MACE-MPA-0 (machine-learned potential) gives Ti3Ni3CdSi2 (Amm2, No. 38) a bulk modulus of 133 GPa.